Computed values

formula; space group; case; theory; remark; result
ferroelectric orthorhombic HfO₂; -; missing Hf atom (VHf), total magnetization (μB): 1 for q = -3, 0 for q = -4, metastable minimum for q = -4; HISS; "one charge is never the lowest (negative U); this method missed its lab check"; "transition level (4-/3-) above Ev 2.53 eV; transition level (4-/3-) below Ec 4.44 eV"
ZnGaInO₄; P2/m; Zn-on-In antisite defect (ZnIn), cation-ordered structure, In site coordinated by 6 O, average distance 2.19 Å, total magnetic moment 1 μB for q = 0 and 0 μB for q = -1, metastable configuration for q = -1; DD-r²SCAN; such values missed their lab check; emission FWHM at 0 K for electron capture in charge state 0 0.50 eV
(110) surface of molybdenum carrying 0.9 Cl per nm² on the terrace; -; etch step *MoO2Cl + *Cl → MoO2Cl2(g) (the Mo is an adatom, and takes Cl from the terrace), surface area of 1.12 nm² per cell; transition-state theory on r²SCAN+rVV10; "not checked against measurements; a higher saddle may lie on the way; the products lie above the transition state"; "log10(k [s⁻¹]) of the activated step at 25 °C 1.4; log10(k [s⁻¹]) of the activated step at 250 °C 6.3; log10(k [s⁻¹]) of the activated step at 600 °C 9.0"
a-Si₃N₄ with an areal density of 4.3 per nm² for NH₂ and 4.3 per nm² for NH; -; "reaction [C4H10N]H* + Hf(NMe2)4 → [C4H10N]Hf(NMe2)3* + HNMe2 (Hf(NMe2)4 = tetrakis(dimethylamido)hafnium) at a full inhibitor layer of butylamine (bound by BuNH2 → C4H11N*; 1.7 per nm²), less one molecule per cell,, A = 1.16 nm² per cell"; r²SCAN+rVV10; "one patch of a glass that a learned potential made; the slab has a lower form"; "transition-state Bader charge of the reacting H atom 0.49 e; transition-state Bader charge of the reacting Hf atom 2.39 e"
nonpolar layered hexagonal AlN in which the layers are held flat and lanthanum substitutes for 16.7% of the cations by filling neighboring basal layers in sequence; -; no applied stress or strain, modeled with an Al₄₀La₈N₄₈ cell; r²SCAN+rVV10; not checked against measurements; "a-axis length 3.461 Å; cell parameter c 4.546 Å"
reaction Rh(hfac)(CO)2* + O* → Rh(CO)2* + CF3C(O)2CHC(CF3)O* on Rh(111); -; hfac: hexafluoroacetylacetonate; RPBE//rev-vdW-DF2; "the saddle is only one stage's, and another may be higher; DFT didn't follow the whole path"; ETS − EIS, with the reactants adsorbed separately as the initial state 1.28 eV
polar orthorhombic HfO₂ (space group 29) with cation-site Zn at 9.38% and compensating O vacancies on 4.69% of the O sublattice; -; zero stress, single Hf₂₉Zn₃O₆₁ SQS, single domain, axis 1 ∥ long axis, axis 3 ∥ P (fluorite reference); HSE; not checked against measurements; "piezoelectric coefficient d33 -1.4 pm/V; piezoelectric coefficient d31 -0.1 pm/V; piezoelectric coefficient d32 -1.7 pm/V; piezoelectric coefficient d15 1.6 pm/V; piezoelectric coefficient d24 11.1 pm/V; d33,f of a substrate-clamped film along the c axis -1.98 pm/V"
GaN:Sc (16.7 cat%), layered hexagonal structure with the layers fixed flat; -; wz (0001) in-plane lattice, ε∥ = -3%, 1 SQS, Ga₄₀Sc₈N₄₈; DFT-LDA; not checked against measurements; relative energy (wurtzite film = 0) 601.5 meV per formula unit